Computed values

Formula & System & Functional & Remark & Result \\
\hline
H-terminated Si$_{0.5}$Ge$_{0.5}$(100)-(2×1) (one H per dimer atom) & reaction Si-H* + PCl3 → Si-Cl* + PHCl2, supercell area of 1.22 nm² & rev-vdW-DF2//r²SCAN+rVV10 & r2SCAN+rVV10 missed its lab check on barriers; one random arrangement of the alloy; the saddle covers only part of the step & activation barrier relative to the adsorbed state 1.17 eV; transition-state energy relative to the separated reactants 0.84 eV \\
bare bixbyite In2O3(111) & ligand transfer O* + SOCl2 → O-SOCl* + Cl*, which hands Cl to a top In atom (originally bonded to 5 O), 1.78 nm² cell & RPBE//r²SCAN+rVV10 & not checked against measurements; the barrier may be largely the molecule's release from another site; the ligand ends on another atom & E$_a$ from the adsorbed state 0.82 eV; transition-state energy relative to the separated reactants 0.75 eV; activation energy of the reverse reaction 1.90 eV \\
amorphous HfO$_2$ film surface with an areal OH density of 6.7/nm² & reaction HfCp2Me2 → Hf(C5H5)2Me* + Me* (HfCp2Me2 = bis(cyclopentadienyl)dimethylhafnium), supercell area of 1.19 nm² & optB88-vdW//r²SCAN+rVV10 & r2SCAN+rVV10 missed its lab check on barriers; a lower path may exist; one patch of a glass that a learned potential made & activation barrier relative to the adsorbed state 1.42 eV; transition-state energy relative to the separated reactants 0.09 eV \\
amorphous Ta$_2$O$_5$ film surface with an areal OH density of 4.7/nm² & reaction C4H12NOSi* + H2 → C4H13NOSi + H* at a full inhibitor layer of bis(dimethylamino)dimethylsilane (bound by SiMe2(NMe2)2 + H* → SiC4H12N* + C2H7N; 3.1 per nm²), supercell area of 1.27 nm² & r²SCAN+rVV10 & this method missed its lab check on layers' densities and losses; an unconfirmed saddle; one patch of a glass that a learned potential made; the slab has a lower form & activation barrier relative to the adsorbed state 1.69 eV; transition-state energy relative to the separated reactants 1.66 eV \\
(0001) surface of β-Si$_3$N$_4$ with 6.0 OH and 6.0 NH groups per square nanometre & reaction C4H12NOSi* + H* → C4H13NOSi at a full inhibitor layer of bis(dimethylamino)dimethylsilane (bound by SiMe2(NMe2)2 + H* → SiC4H12N* + C2H7N; 2.0 per nm²), supercell area of 1.50 nm² & r²SCAN+rVV10 & this method missed its lab check on layers' densities and losses; the products lie above the transition state; the slab has a lower form & E$_a$ 2.65 eV \\
hydroxylated low-quartz SiO$_2$(0001) with 9.7 geminal Si-OH per nm² & etch step (*O)2SiF(OH) + HF(g) + HF(g) → (*O)SiF2(OH) + *OH + HF(g) (HF breaking the Si-O back bond, with a second HF as the proton's relay), cell area 1.44 nm² & ωB97M-V//r²SCAN+rVV10 & r2SCAN+rVV10 missed its lab check on barriers; a higher saddle may lie on the way; the saddle may be that of another motion & E$_a$ from the adsorbed state 1.58 eV; transition-state energy relative to the separated reactants 0.57 eV; reverse barrier from the adsorbed products 1.09 eV; overall activation energy with desorption included, taken as the largest climb from any state to a later one 1.66 eV \\
Cu$_2$O(100) with a bridging OH density of 5.6 nm⁻², as a model of the native oxide on Cu & reaction SiMe3(NMe2) → SiMe3* + NMe2* (with further changes of bonds; SiMe3(NMe2) = (dimethylamino)trimethylsilane), supercell area of 1.43 nm² & rev-vdW-DF2//r²SCAN+rVV10 & r2SCAN+rVV10 missed its lab check on barriers & activation barrier relative to the adsorbed state 1.56 eV; transition-state energy relative to the separated reactants 0.73 eV \\
4H-SiC(0001), with one OH on each top Si atom & reaction O-H* + Hf(NMe2)4 → O-Hf(NMe2)3* + HNMe2 (first ligand exchange), surface supercell of 0.98 nm² & RPBE//r²SCAN+rVV10 & r2SCAN+rVV10 missed its lab check on barriers; a barrierless path may exist; a lower path may exist; on the hexagonally stacked one of this polytype's two terraces & E$_a$ from the adsorbed state 0.47 eV; transition-state energy relative to the separated reactants 1.88 eV \\
bare (010) surface of α-MoO$_3$ & etch step ClF3(g) → ClF2 (on 1 O) + F (on 1 Mo) (ClF3 breaking its Cl-F bond), cell area 1.29 nm² & ωB97M-V//r²SCAN+rVV10 & not checked against measurements; the slab may be too thin & E$_a$ from the adsorbed state 0.82 eV; transition-state energy relative to the separated reactants 0.47 eV; activation energy of the reverse reaction 0.16 eV; largest cumulative energy rise between any state and a later one on the reaction pathway 0.82 eV \\
(2×1) Si(100) with Cl on every dimer atom, one each & etch step (*Ge)SiCl3 + *Ge-Cl → *Ge-*Ge + SiCl4(g) (SiCl4 leaving, with a neighbour's Cl; once the site has reacted with 2 Cl2; Ge in place of three of the site's Si neighbours), cell area 1.18 nm² & RPBE//r²SCAN+rVV10 & r2SCAN+rVV10 missed its lab check on barriers; includes the strain of a crowded layer & E$_a$ 0.02 eV \\
amorphous Al$_2$O$_3$ at zero adsorbate coverage & ligand transfer O* + NbF5 → O-NbF4* + F*, which hands F to a top Al atom (originally bonded to 3 O), cell area 1.11 nm² & ωB97M-V//r²SCAN+rVV10 & not checked against measurements; a higher saddle may lie on the way; a ligand has nearly transferred in the adsorbed state; one patch of a glass that a learned potential made; other bonds change too & E$_a$ from the adsorbed state 0.45 eV; largest cumulative energy rise between any state and a later one on the reaction pathway 0.45 eV \\
bare Ru(0001) & reaction C4H9S* + NH3 → BuSH + NH2* at a full inhibitor layer of butanethiol (bound by BuSH → C4H9S* + ½ H2; 5.7 per nm²), 1.57 nm² cell & optB88-vdW//r²SCAN+rVV10 & r2SCAN+rVV10 missed its lab check on layers' densities and losses; a higher saddle may lie on the way; includes a rearrangement of the surface & activation barrier relative to the adsorbed state 1.31 eV \\
bare Mo(110) & reaction MoCl5 → MoCl4* + Cl* at a full inhibitor layer of trichloro(propyl)silane (bound by Si(nPr)Cl3 → SiC3H7* + 3 Cl*; 2.0 per nm²), less one molecule per cell,, 1.54 nm² cell & rev-vdW-DF2//r²SCAN+rVV10 & not checked against measurements; an unconfirmed saddle; its electronic state is in doubt; the inhibitors move aside, over an unknown barrier; the reference layer relaxed to a lower form & activation barrier relative to the adsorbed state 0.29 eV \\
hydroxylated monoclinic ZrO2(-111), with 4.5 bridging OH per nm², carrying the product of O-H* + MoO2Cl2 → O-MoO2Cl* + HCl & reaction MoO2Cl* + H2 → MoHO2* + HCl, supercell area of 1.33 nm² & HSE06-D3(BJ)//r²SCAN+rVV10 & not checked against measurements; the precursor's own reaction is doubtful & activation barrier relative to the adsorbed state 1.73 eV; transition-state energy relative to the separated reactants 1.52 eV; reaction energy from the separated reactants to the adsorbed products 1.25 eV; reaction energy from the separated reactants to the separated products 1.54 eV; reaction energy for desorption of the gaseous product 0.29 eV \\
Ge(100)-(2×1), with one Cl on each dimer atom & etch step H(g) → H (on its neighbour Ge), with the surface's Ge-Ge parted (the first reaction of H• near the Ge-Ge back bond of (*Ge)2GeCl2; once the site has reacted with 1 Cl2), 1.28 nm² cell & r²SCAN+rVV10 & this method missed its lab check on barriers; a lower path may exist; another bond may react more easily; includes the strain of a crowded layer; semilocal DFT tends to lower or remove radicals' barriers; the saddle may be that of another motion & E$_a$ from the adsorbed state 0.01 eV; transition-state energy relative to the separated reactants -0.07 eV; activation energy of the reverse reaction 1.02 eV; largest cumulative energy rise between any state and a later one on the reaction pathway 0.01 eV \\
NiAl (110), bare & reaction Hf(NMe2)4 → C8H23HfN4* + H* (by C-H scission; Hf(NMe2)4 = tetrakis(dimethylamido)hafnium), supercell area of 0.92 nm² & r²SCAN+rVV10 & this method missed its lab check on barriers; crowded by its periodic images & activation barrier relative to the adsorbed state 0.95 eV; transition-state energy relative to the separated reactants -1.49 eV \\